DFT results

PET-OMat-S (machine-learned potential) run on VNbY₂O₈ (I4̄, no. 82) (remark: doubtful: the cell and its end members may not have kept one structure) finished: ΔH_mix relative to YNbO₄ (I41/a) and YVO₄ (I41/a) = 3.260 meV/atom